Simulation summary

Calculations on an O atom (in C6H15O3Si; bonded to C and Si; accepting an H bond from O; one of 3 alike) of the adsorbed product of the step O-H* + Si(OEt)4 → O-Si(OEt)3* + EtOH on SiO2(101) (α-cristobalite, single SiOH: 4.9 nm⁻²) (0.61 nm⁻² coverage) with r2SCAN on r2SCAN+rVV10 geometries (remark: the product may have lower forms) yield a Bader effective charge of oxygen in the ground state of -1.39 e, an atoms-in-molecules (AIM) charge on O with the core vacancy present and its charge counted of -0.79 e, a screening electrons gained by the adsorbate with the core hole (Bader count, which overstates charge transfer) of 0.11 and an initial-state ΔBE(O 1s) range across like atoms (max − min) of 0.39 eV.
With DFT-r2SCAN, we obtain for a silicon–oxygen defect pair (Si_Ga–O_i) in indium gallium zinc oxide (P2/m) (Ga and Zn in ordered rows, defect charge -1, O site: O–Ga 1.89–1.90 Å (×2), O–Zn 1.99–2.34 Å (×2)) a Bader effective charge of an individual O atom at a distance of 1.1 Å from the defect center of -1.48 e, a Bader effective charge of an individual O atom at a distance of 1.3 Å from the defect center of -1.44 e, a Bader effective charge of an individual O atom at a distance of 2.3 Å from the defect center of -1.46 e, a Bader effective charge of an individual O atom at a distance of 2.4 Å from the defect center of -1.47 e, a Bader effective charge of an individual Ga atom at a distance of 2.4 Å from the defect center of 1.91 e and a Bader effective charge of an individual Zn atom at a distance of 2.5 Å from the defect center of 1.35 e.
Calculations on a phosphorus-for-oxygen substitution (PO) in alpha-aluminum(III) oxide (R-3c) (charge state +1) with DFT-r2SCAN yield a Bader effective charge of an individual O atom at a distance of 4.2 Å from the defect center of -1.67 e, a Bader effective charge of an individual O atom at a distance of 4.3 Å from the defect center of -1.67 e, a Bader effective charge of an individual Al atom at a distance of 4.5 Å from the defect center of 2.49 e and a Bader effective charge of an individual O atom at a distance of 4.6 Å from the defect center of -1.67 e.
With r2SCAN on r2SCAN+rVV10 geometries, we obtain for an O atom (bonded to C; accepting an H bond from O; one of 2 alike) of intact adsorbed Mo(CO)6 on HfO2(-111) (monoclinic, hydroxylated, 2.3 terminal OH nm⁻² + 2.3 bridging OH nm⁻²) (0.76 nm⁻² coverage) (remark: a bond of the surface opens) a Bader effective charge of oxygen in the ground state of -1.19 e, an atoms-in-molecules (AIM) charge on O with the core vacancy present and its charge counted of -0.71 e and a screening electrons gained by the adsorbate with the core hole (Bader count, which overstates charge transfer) of 0.15.